Simulation summary

| formula | system | theory | remark | result |
|---|---|---|---|---|
| O vacancy near the amorphous HfO<sub>2</sub>/amorphous In<sub>3</sub>GaZn<sub>2</sub>O<sub>8</sub> interface | 1.2 Å into the amorphous In3GaZn2O8 from interface 1 | HISS | one site in one model; one charge is only metastable; the glass itself may hold the carrier; the defect moves or rebonds away from this site; a lower structure may be missing; the same calculation in HSE06 missed its lab check | (+2/+1) charge transition level above the VBM of amorphous In<sub>3</sub>GaZn<sub>2</sub>O<sub>8</sub> 3.54 eV |
| O vacancy with 2 of its neighboring O swapped for 2 N, near the a-Al<sub>2</sub>O<sub>3</sub>/a-In<sub>3</sub>GaZn<sub>2</sub>O<sub>8</sub> interface | 0.4 Å into the amorphous In3GaZn2O8 from interface 1 | TASK | one site in one model; includes a wider rearrangement of the stack; the same calculation in HSE06 missed its lab check | (+1/0) charge transition level above the VBM of amorphous In<sub>3</sub>GaZn<sub>2</sub>O<sub>8</sub> 1.05 eV |